DFT results

a shorted capacitor of tetragonal (P4mm) PbTiO3 (001) between RuO2-ended SrRuO3(001) electrodes (17 cation planes thick, ending in PbO, cubic perovskite SrRuO3 strained to fit the film, abrupt single-domain model, planes counted from the interface that the polarization points away from) was studied in r2SCAN+rVV10 (remark: not checked against measurements), where its density of states at the Fermi level in cation plane 7 equals 8.7e-07 per eV per cation, its density of states at the Fermi level in cation plane 8 equals 8.3e-07 per eV per cation, its density of states at the Fermi level in cation plane 9 equals 9.1e-08 per eV per cation, its density of states at the Fermi level in cation plane 10 equals 1.9e-06 per eV per cation, its density of states at the Fermi level in cation plane 11 equals 8.5e-07 per eV per cation and its density of states at the Fermi level in cation plane 12 equals 4.8e-05 per eV per cation.
Within r2SCAN+rVV10, a short-circuited TiN(111)/Hf0.5Zr0.5O2(001)/TiN(111) capacitor with a polar Pca2_1 film and Ti-terminated electrodes (8 cation planes thick, ordered alloy, rock-salt TiN strained to fit the film, abrupt single-domain model, polarization counted from cubic fluorite, polarized from bottom to top, with one O vacancy between cation planes 6 and 7 from the bottom, on a site that is threefold in the bulk, one per 79 Å², neutral cell, planes counted from the interface that the polarization points away from) (remark: not checked against measurements; the film became distorted at an interface) is found to have a density of states at the Fermi level in cation plane 7 of 0.089 per eV per cation and a density of states at the Fermi level in cation plane 8 of 0.33 per eV per cation.
Within r2SCAN+rVV10, a shorted capacitor of polar (Pca21) Hf0.5Zr0.5O2 (001) between W(110) electrodes (8 cation planes thick, ordered alloy, bcc W strained to fit the film, abrupt single-domain model, polarization counted from cubic fluorite, with 1/2 O removed and 1/2 F added for each outermost cation at its top interface, polarized toward the top interface, planes counted from the interface that the polarization points away from) (remark: not checked against measurements) is found to have a density of states at the Fermi level in cation plane 7 of 0.0084 per eV per cation and a density of states at the Fermi level in cation plane 8 of 0.24 per eV per cation.